DFT results

Within G0W0 with the Wannier-Mott model (from r²SCAN), orthorhombic Th$_2$YSiN$_5$ (#68) is found to have an energy of the lowest direct exciton by G0W0 and the Bethe-Salpeter equation of 2.51 eV.
smithsonite (ZnCO3) (R-3c) was studied in G0W0 with the Bethe-Salpeter equation (from r²SCAN), where its energy of the lowest direct exciton by G0W0 and the Bethe-Salpeter equation equals 6.12 eV and its calculated binding energy of the exciton that the optical gap counts equals 1.75 eV.
cubic ZnLiN (#216) was studied in G0W0 with the Wannier-Mott model (from r²SCAN), where its energy of the lowest direct exciton by G0W0 and the Bethe-Salpeter equation equals 1.97 eV.
ZrNCl (P213) was studied in G0W0 with the Bethe-Salpeter equation (from r²SCAN), where its energy of the lowest direct exciton by G0W0 and the Bethe-Salpeter equation equals 3.72 eV and its calculated binding energy of the exciton that the optical gap counts equals 0.39 eV.